Simulation summary

Compound  Method  Remark  Energy change on segregation from the lowest-energy site in bulk Cu (negative if energetically favourable) [eV]
Co diffusion along the Σ27 (115)[1-10] symmetric tilt grain boundary in fcc Cu  RPBE  the same calculation in r2SCAN missed its lab check  0.03